Calculations on orthorhombic CdHg2STe2(100) surface [#44] with r²SCAN+rVV10 yield a surface formation energy of 0.32 J/m^2.
With r2SCAN, we obtain for orthorhombic As2Ba2Cd(010) surface [#36] a surface formation energy of 0.64 J/m^2.
With r²SCAN+rVV10, we obtain for the (111) surface of AgPtAsS2 [Cmc21] a surface formation energy of 0.88 J/m^2.
With r2SCAN, we obtain for hexagonal hafnium mononitride(10-10) surface [#194] a surface formation energy of 2.15 J/m^2.